Within transition-state theory on rev-vdW-DF2//r2SCAN+rVV10, the reaction HfCl4 → HfCl3* + Cl* at a full inhibitor layer of aniline (bound by aniline → aniline*; 3.3 per nm²) on amorphous HfO2 with 6.7 × 10¹⁴ F atoms/cm² (at a gas pressure of 10 Pa, in a 1.19 nm² simulation cell) (remark: not checked against measurements; a surface atom is drawn up, over an unknown barrier; from a constrained structure, not a true saddle; one patch of a glass that a learned potential made; the product can fall back, so it assumes a further step that takes 1 s; the slab has a lower form; the true top may be higher; with estimated vibrations) is found to have a log10 of the site-normalized net reaction rate in s⁻¹ at 150 °C, with competing channels neglected of -10.0, a log10 of the site-normalized net reaction rate in s⁻¹ at 250 °C, with competing channels neglected of -10.8 and a log10 of the site-normalized net reaction rate in s⁻¹ at 350 °C, with competing channels neglected of -11.2.